Calculated properties

One impact of a neutral 25 eV F atom on amorphous SiO$_2$ with fluorine, reconstructed (incident along the normal, on a line that passes 0.56 Å from F 1.4 Å below the top and 0.92 Å from Si 2.3 Å below the top, slab at 0 K, depths below the host's highest atom, negative above it) was studied in r2SCAN molecular dynamics (remark: one trajectory, not a mean; a learned potential made the glass), where its kinetic energy of the projectile (at 41.7 fs) equals 1.88 eV, its kinetic energy of the projectile (at 100.2 fs) equals 0.49 eV, its kinetic energy of the projectile (at 143.5 fs) equals 1.03 eV, its kinetic energy of the projectile (at 160.8 fs) equals 1.49 eV and its kinetic energy of the projectile (at 220.7 fs) equals 0.29 eV. Within r2SCAN molecular dynamics, one impact of a neutral 5 eV O atom on rearranged amorphous Si$_3$N$_4$ with NH$_2$ and NH groups (incident along the normal, on a line that passes 1.12 Å from N 4.2 Å below the top and 0.41 Å from Si 5.2 Å below the top, slab at 0 K, at the moment of the greatest force on the projectile) (remark: the total energy wasn't well conserved; one trajectory, not a mean; a learned potential made the glass) is found to have a kinetic energy of the projectile of 2.53 eV.